compound & symmetry & case & theory & remark & result \\
\hline
Cu2SeTe & P-6m2 & -1.6% uniaxial strain along [0001] & DFT (LDA) & - & lowest optical phonon at the zone centre (negative if imaginary) 94.40 cm⁻¹ \\
rhombohedral Li$_2$VNbO$_6$ & R-3, no. 148 & - & CHGNet 0.3.0 (machine-learned potential) & without LO-TO splitting & top optical phonon 777 cm-1 \\
hexagonal MoCoSi & P-62m, no. 189 & [11-20] axis strained uniaxially by -0.75% & WC & - & density of states within about 0.2 eV of the Fermi level 1.122 states/eV per atom \\
ZrSi2O6 & C2 & - & PET-MAD-S 1.6 (machine-learned potential) & - & volume 16 Å³/atom \\
tetragonal Fe$_6$CoNi & P4/mmm, no. 123 & - & DFT-PBE & - & net moment 2.2 μB/atom \\
rhombohedral Zr$_3$Si$_3$N$_8$ & R3, no. 146 & (0001) plane strained biaxially by -4.5% & MACE-MPA-0 (machine-learned potential) & - & energy relative to the unstrained cell 42.82 meV/atom; mean in-plane stress, positive in tension -13.63 GPa \\
Bi$_2$TeI$_2$ & - & sheet & revPBE & - & density of states within about 0.2 eV of the Fermi level 0.553 states/eV per atom \\
rhombohedral MgY$_4$ScOs$_2$ & R-3m, no. 166 & under 3 GPa pressure & DFT-PBE & - & volume 22 Å³/atom \\
C11b CuZr$_2$ & - & - & DFT (LDA) & without LO-TO splitting & top optical phonon 220 cm-1 \\
TiSnS$_2$Se$_2$ & - & sheet & rev-vdW-DF2 & - & work function 6.0 eV \\
cubic NaIn$_5$S$_8$ & F-43m, no. 216 & - & DFT-PBE & - & bulk modulus 52 GPa \\
rock-salt hafnium monoboride & - & - & DFT-PBEsol & - & bulk modulus 182 GPa \\